At the r2SCAN level, the (10-11) surface plane of AuNiGe2 [P-3m1, #164] (no spin) shows a surface energy of 0.91 J/m².
According to r2SCAN, the (112) surface plane of CoFeP [Pnma, #62] has a surface energy of 1.68 J/m².
According to r2SCAN, the (10-10) surface plane of Sn3BaO4 [P-62c, #190] has a surface energy of 0.39 J/m².
At the r2SCAN level, the (100) surface of Ca3CoNb2O9 [P21/c] shows a surface energy of 1.19 J/m².